First-principles data

ZrAg2Br6 [R-3, rhombohedral] | r²SCAN+rVV10 shifted to the HSE06 gap | n_o(589 nm): 2.28 | c-axis refractive index at 589 nm: 2.18
InCdLi6 [Amm2, orthorhombic] | r²SCAN | avg. Bader charge (Li): 0.84 e | avg. Bader charge (Cd): -2.35 e | avg. Bader charge (In): -2.66 e
In2SeS2 [P-3m1, trigonal] | r²SCAN+rVV10 | main component V_zz of the EFG tensor at S: -5.03 ×10²¹ V/m² | EFG asymmetry (S): 0.00 | S NQCC (absolute value): 8.44 MHz | highest zero-field quadrupole resonance frequency of the S nuclei: 4.22 MHz
Sn2In3Rh6B2 [P-62m, hexagonal] | r²SCAN | ⟨V_Bader⟩(Rh): 17.4 Å³ | ⟨V_Bader⟩(In): 16.8 Å³ | ⟨V_Bader⟩(Sn): 20.6 Å³ | ⟨V_Bader⟩(B): 6.9 Å³
LaO(NO3) (lanthanum oxide nitrate) [Pmmn, orthorhombic] | r²SCAN with spin–orbit coupling | valence-band spin splitting: 0.00 meV | VB spin-splitting coefficient α: 0.00 eV Å | energy separation of the spin-split conduction bands: 0.00 meV | conduction-band spin-splitting constant α: 0.00 eV Å
TeS2 (tellurium disulfide) [R-3m, rhombohedral] | r²SCAN+rVV10 | computed smallest direct gap including spin–orbit coupling (SOC): 0.51 eV
CuTaSi [Pnma, orthorhombic] | r²SCAN | interband ε_2 averaged over 800–2500 nm: 39
MnKRb2Cl6 [P21/c, monoclinic] | r²SCAN+U+rVV10 | occupation n_3p per Cl atom: 5.6 | VBM-referenced center of mass of the occupied Cl 3p partial DOS: -1.83 eV
SnCoF6 [R-3, rhombohedral] | r²SCAN+U | main component V_zz of the EFG tensor at F: 13.4 ×10²¹ V/m² | EFG asymmetry (F): 0.18
Ag2CuPd3 [P-3m1, trigonal] | r²SCAN | formation energy per atom: -0.1 eV/atom
C9H4ClErN2O8 [P-1, triclinic] | HSE (remark: 4f levels left out) | computed energy band gap: 3.9 eV
FrI2F [P4/mmm, tetragonal] | r²SCAN shifted to the HSE06 gap with spin–orbit coupling | n_o(589 nm): 1.73 | c-axis refractive index at 589 nm: 2.84